Computed values

compound, space group, functional, remark, DOS within ~0.2 eV of EF [states/eV per atom]
Ru7Pt, Im-3m, LDA (VWN), doubtful, 2.117